Calculated properties

In on Si's site next to interstitial Si in diamond cubic Si (space group Fd-3m) (charge 0, spin 1/2, about Cs symmetry, nucleus: Si with 4 Si at 2.36 to 2.37 Å, 4.72 Å from the atom with the most spin) was studied in PBEsol on HSE06 geometries (remark: probably depends on the cell's size; the isotropic part lacks core polarization), where its isotropic ²⁹Si hyperfine coupling a equals -71.7 MHz and its axial ²⁹Si hyperfine coupling b (A∥ = a + 2b) equals -1.13 MHz.